Computed values

bare (0001) β-Si3N4, C atom (in C5MoO5; bonded to O and Mo; one of 3 alike) of reacted Mo(CO)6 (split into C5MoO5 (on N and Si) and CO (on N and Si)), coverage 0.67 per nm² by PBEsol ΔSCF on r2SCAN+rVV10 geometries (remark: its lab check passed, but had no case like this; the surface is metastable, as it has a lower form; other products may be lower) -> core-level C 1s binding energy (from the vacuum level of the adsorbate-free surface, calibrated to one measured line) 292.02 eV
reaction Al(N(CH3)2)(Me-amd)* → Al(Me-amd)* + N(CH3)2* on Al/Cu-terminated η2-CuAl(001) (axes b < c < a), Me-amd: N,N'-dimethylacetamidinate by optB88-vdW//rev-vdW-DF2 (remark: the same calculation in rev-vdW-DF2 missed its lab check; the barrier may be too low, as DFT didn't follow the whole path) -> activation barrier from the adsorbed reactant 1.63 eV
monoclinic HfO2, tin dopant on a hafnium site neighboring a tin dopant on a hafnium site, charge -2 by r2SCAN meta-GGA -> Bader charge of O (one atom 3.1 Å from the defect's centre, the higher in value of 2 sorts there) -1.29 e, Bader charge of O (mean over 3 atoms 3.2 Å from the defect's centre) -1.31 e, Bader charge of O (one atom 3.5 Å from the defect's centre) -1.34 e, Bader charge of O (one atom 3.9 Å from the defect's centre) -1.35 e, Bader charge of O (one atom 4.1 Å from the defect's centre) -1.33 e, Bader charge of O (one atom 4.4 Å from the defect's centre) -1.34 e
α-cristobalite SiO2(101) with a single-silanol density of 4.9 nm⁻², reaction B-O-H* + ZrCl4 → B-O-ZrCl3* + HCl (next cycle's ligand exchange; following O-H* + BCl3 → O-BCl2* + HCl and then O-BCl2* + H2O → O-BCl(OH)* + HCl and then O-BCl(OH)* + H2O → O-B(OH)2* + HCl; the grafted B is bonded to one O of the surface), 1.63 nm² cell by r2SCAN+rVV10 -> H-Cl distance at the transition state (a bond that the reaction forms) 1.42 Å, Zr-O distance at the transition state (a bond that the reaction forms) 2.10 Å, O-H distance at the transition state (a bond that the reaction breaks) 1.43 Å, Zr-Cl distance at the transition state (a bond that the reaction breaks) 2.73 Å, lower bound on the transition state's imaginary frequency 428 cm-1
ZrO2 in the amorphous state, one triplet O2 molecule, at one cell's lowest site, centred 2.26 Å from the nearest atom of the undisturbed glass, closest contact O to O 2.31 Å, at rest by r2SCAN+rVV10 (remark: a learned potential made the glass; the search can miss sites where the gas takes an electron or reacts) -> Bader charge of the molecule -0.17 e, share of the free molecule's spin that stays on it 0.91, bond length in the molecule 1.235 Å, largest displacement of an atom of the glass 0.17 Å, strain energy of the glass 0.21 eV
Ga on Hf's site near the interface of amorphous HfO2 on amorphous InGaZn4O7, 1.2 Å into the amorphous HfO2 from interface 2, at a site bonded to 6 O by TASK (remark: one site in one model; involves a charge at which the stack's own anions bond to each other; not converged with the cell's size; the same calculation in HSE06 missed its lab check) -> effective correlation energy U (charge 0) -0.30 eV
bare amorphous Al2O3, one impact of a neutral 15 eV Ar atom, incident along the normal, aimed at a point 0.1 Å from the middle of the widest gap between the top atoms, on a line that passes 0.60 Å from O 1.6 Å below the top and 1.78 Å from Al 1.7 Å below the top, slab at 0 K by PBEsol on r2SCAN geometries (remark: not checked against measurements; one trajectory, not a mean; a learned potential made the glass; too near zero to tell its sign) -> lasting energy change (of the relaxed slab and whatever left it, at rest, over the untouched slab and the free projectile) -0.02 eV
O2* → 2 O* on CO-precovered Ir(111) (7.8 CO/nm²), 1.03 nm² cell by optB88-vdW//rev-vdW-DF2 (remark: not checked against measurements) -> reaction energy (each species adsorbed separately) -2.13 eV
amorphous phase of In-Ga-Zn-O with 10:1:1 cation stoichiometry, O atom (neighbours In at 2.05 Å (which has 5 O), In at 2.15 Å (6 O), In at 2.22 Å (6 O); 2.71 Å from the defect) at interstitial H (charge -1; as H on metal; nearest metals In at 1.8 Å, Zn at 2.2 Å, In at 2.8 Å, In at 3.2 Å and In at 3.2 Å) by HSE06 on r2SCAN geometries (remark: such values missed their lab check; a learned potential made the glass; usually not the lowest form at this charge; includes a lasting rearrangement of the glass) -> quadrupole coupling C_Q of ¹⁷O 5.44 MHz, field-gradient asymmetry η 0.82
AlN [F-43m], in shear on (111) along [11-2], other stresses relaxed by r2SCAN meta-GGA -> lowest phonon frequency (over a small supercell's wavevectors without the translations, negative if imaginary, at 31.5% shear strain) 6.27 THz
Y at the Σ19 (116)[1-10] symmetric tilt grain boundary in bcc Mo, substituting on the most open Mo site, one solute atom per 0.61 nm² by r2SCAN meta-GGA (remark: this method missed its lab check) -> segregation energy from a substitutional site in bulk Mo (negative if bound) -2.58 eV
an O vacancy near the interface of amorphous Al2O3 on monolayer MoS2, 2.1 Å into the amorphous Al2O3 from interface 1, at a site bonded to 3 Al by HISS (remark: one site in one model; a nearby site is lower; a lower state of another sort isn't counted; includes a wider rearrangement of the stack; not converged with the cell's size; an unsure charge correction; a lower structure may be missing; the same calculation in HSE06 missed its lab check) -> effective correlation energy U (charge +1) -1.46 eV